Simulation summary

formula; symmetry; system; measured; functional; remark; result
Zr2Se3S3; Pm, #6; -; -; the RPA on formation and cohesion (on r2SCAN's orbitals); from hcp Zr; formation energy E_f at the RPA level -1.27 eV per atom
GaV2O5; P-1; -; -; r2SCAN+U; -; "maximum magnetic moment on an individual atom 1.51 Bohr magnetons; magnetization 0.00 T; lowest energy among non-FM spin configurations, referenced to FM -6.1 meV per magnetic atom"
Mg2TeO5; Cmcm, #63; -; -; DD-RSH-CAM with spin-orbit coupling; -; calculated DD-RSH-CAM minimum direct gap minus fundamental gap 0.00 eV
Sc12Co6Al; Im-3, #204; -; -; DFT (r2SCAN); -; calculated electronic band gap 0.00 eV
Hf2CN; R-3m, #166; -; -; DFT (r2SCAN); -; E_f -1.56 eV per atom
alpha-NaAlO2; -; -; -; AFQMC on cohesion (against r2SCAN); -; change in cohesive energy on going from DFT to auxiliary-field QMC 0.03 eV per atom
Sc2WO6; P42/mnm, #136; -; -; hybrid DFT (HSE06); -; calculated Eg (direct) 3.95 eV
M'-YbTaO4; -; -; -; hybrid DFT (HSE06); -; "bulk modulus K at the HSE06 level 129 GPa; HSE06 shear modulus G 70 GPa; HSE06 Young's modulus 179 GPa"
orthorhombic LiMgN; -; -; -; the RPA on the volume (on r2SCAN's orbitals); -; volume in the random-phase approximation 10.33 A^3/atom
LiCuO; I4/mmm, #139; (110) slab; -; DFT (r2SCAN); -; VBM depth below vacuum 3.86 eV
GdNi3Al9; R32, #155; -; -; r2SCAN, harmonic; -; "frequency of the lowest-lying optic mode at the Brillouin-zone centre (r²SCAN, imaginary taken as negative) 110 cm⁻¹; ω_max(Γ) (r2SCAN, no LO-TO splitting) 429 cm⁻¹; min. cell-doubling phonon freq. (r2SCAN, imaginary as negative) 63 cm⁻¹; frequency of the leading phonon instability in r²SCAN (negative, 0 if no mode is unstable) 0 cm⁻¹; upper limit of the r2SCAN phonon spectrum 430 cm⁻¹; mean vibrational frequency from the r²SCAN functional 247 cm⁻¹"
TlCuMnS2; I-4m2, #119; -; -; hybrid DFT (HSE06); -; calculated electronic band gap 2.11 eV
Ca2P2Se6; P21/c; (100) surface; -; DFT (r2SCAN); -; E_surf 0.25 J/m²
BaTe2O6; Cmcm, #63; -; -; r2SCAN+rVV10; -; net spin moment 0.00 μB/atom
ZrNiZn4; Pmma, #51; (211) slab, no spin; -; DFT (r2SCAN); -; E_surf 1.49 J/m²
β-MgSO4; -; -; MgSO4 (phase not stated): cohesive energy 2708.1 kJ/mol (298.15 K, atomisation enthalpy at 298 K); diffusion Monte Carlo on cohesion (with LDA's fixed nodes); -; atomisation energy per atom calculated with diffusion QMC 4.71 eV per atom
ErHf2Sn; Cmcm, #63; -; -; a learned potential, harmonic, on a structure that the potential relaxed and DFT didn't; -; "frequency of the softest zone-centre optic mode with a machine-learning interatomic potential (negative when imaginary) 58 cm⁻¹; ω_max(Γ) (MLIP, no LO-TO splitting) 165 cm⁻¹; lowest vibrational wavenumber among modes that double the unit cell (machine-learned force field, negative when imaginary) 25 cm⁻¹; wavenumber of the largest imaginary mode from a machine-learned force field (written as negative, 0 if absent) 0 cm⁻¹; highest phonon wavenumber calculated with a machine-learning force field 166 cm⁻¹; mean phonon frequency ⟨ω⟩ (MLIP) 112 cm⁻¹"
Ba3LaAu4; Im-3m; -; -; DFT (r2SCAN); -; E_f -0.75 eV per atom
Li4PdAl3; P-4m2; (101) surface; -; DFT (r2SCAN); -; E_surf 0.84 J/m²
Gd5Pt3; P63/mcm, #193; -; -; DFT (r2SCAN); -; cell volume per atom 24.9 A^3/atom
AlTi4N3; P63/mmc, #194; (10-12) slab; -; DFT (r2SCAN); -; E_surf 2.16 J/m²
CuAlGeS4; I-4, #82; -; -; r2SCAN+rVV10; -; E_f -0.73 eV per atom
Ta3Mn7FeAl; P3m1; -; -; DFT (r2SCAN); -; E_f -0.06 eV per atom
ScCuAl; Amm2, #38; -; -; DFT (r2SCAN); -; "G 67 GPa; modulus of elasticity in tension 167 GPa"
HfNb5C6; C2/m; -; -; DFT (r2SCAN); -; E_f -0.72 eV per atom
Tl2MoF5; Pnma; -; -; r2SCAN+U; -; E_f -2.40 eV per atom
Rb2WO4; C2/m, #12; -; -; hybrid DFT (HSE06); -; calculated electronic band gap 6.17 eV
HfV2O6; Pbcn, #60; transition: Curie; -; HSE06 fit to orders, Monte Carlo; -; Curie temperature from HSE06 energy mapping 39 K
ZrNb3C4; R-3m, #166; (01-18) slab; -; DFT (r2SCAN); -; E_surf 1.60 J/m²
Ag3Cl2F; I4/mmm, #139; -; -; DFT (r2SCAN); -; compression modulus 51 GPa
AgPbF6; P-1, #2; (100) slab; -; DFT (r2SCAN); -; E_surf 0.17 J/m²
beta-Ca3N2; -; -; Ca3N2 (cubic, Ia-3): density 2.67 g/cm³ (298 K); DFT (r2SCAN); -; "crystallographic density Dx 2.72 g/cc; formation energy with respect to competing phases 17 meV atom⁻¹; cohesive energy 4.10 eV per atom"